Calculated properties

VRuCo2 (P4/mmm) by PET-OMat-S (machine-learned potential) -> formation enthalpy -0.14 eV atom⁻¹
Ti3WCo2Ge3 (Amm2) by AM05 (remark: doubtful: it includes the strain energy of another functional's geometry) -> formation enthalpy -0.58 eV atom⁻¹
Ge6O (P-31m) by r2SCAN -> formation enthalpy 0.39 eV atom⁻¹
Ti2Au2AlIn (P-4m2) by PET-OMat-S (machine-learned potential) -> formation enthalpy -0.37 eV atom⁻¹